compound	case	theory	remark	result
aqueous ligand exchange reaction [SiF₄(OH)₂]²⁻ + HF → [SiF₅(OH)]²⁻ + H₂O	-	LC-ωPBE-D3(BJ)/SMD//B3LYP-D4 with no outer waters	not checked against measurements, and ωB97M-V/SMD's mean absolute error on binding constants is 8.1 log units	common logarithm of the reaction equilibrium constant at 25 °C 11.8
Pt-for-Ta substitution in amorphous TaN	mean over sites	RPBE on r²SCAN geometries	not checked against measurements; a learned potential made the glass; some hops don't start from their lowest state; some hops end in hardly any well; sites were chosen for an easy hop of the host's atom	ΔE‡ for the hop into a neighboring Ta vacancy 0.71 eV
reaction Nb(SH)₂(g) + e⁻ → Nb(SH)⁺(g) + SH(g) + 2e⁻	-	ωB97M-V//ωB97X-D3(BJ)	not checked against measurements	thermodynamic threshold (T = 0 K) 10.60 eV
clean tungsten (110) surface	trimethylaluminium adsorbed on a full inhibitor layer of aniline (bound by aniline → C6H6N* + ½ H2; 2.0 per nm²), less one molecule per cell,, 1.48 nm² cell	transition-state theory on r²SCAN+rVV10	not checked against measurements; with estimated vibrations	Ea(molecular desorption, 250 °C) in the Arrhenius rate law 2.21 eV; log10(ν_des / s⁻¹) for desorption of the intact molecule at 250 °C 19.3; lg(k_des/s⁻¹), molecular desorption, T = 150 °C -7.0; lg(k_des/s⁻¹), molecular desorption, T = 250 °C -2.0; lg(k_des/s⁻¹), molecular desorption, T = 350 °C 1.4